[r²SCAN] Ga2BAs3 in P3m1, under biaxial strain of +2% in the (0001) plane, other dimensions fixed: lowest optical phonon frequency at Γ (imaginary shown as negative) = 61.22 cm-1
[GGA-PBEsol] MoSi2-type AlAu2: V/N = 16.1 Å3/atom
[GGA-PBEsol] SrTiO3 (strontium titanate) in Amm2, +1.6% uniaxial strain parallel to [100]: a-axis lattice constant = 3.955 Å, b-axis length = 5.492 Å, lattice parameter c = 5.493 Å, ρ = 5.107 g/cc, ⟨d_NN⟩ = 2.084 Å, mean strain normal to the load axis = -0.415 % [expt.: unstrained SrTiO3 (Pm-3m): density 5.12 g/cm³ (293 K)]
[rSCAN] Zr7NiSi8 in Pm: density of states N(E) averaged over approximately E_F ± 0.4 eV = 0.421 states/eV per atom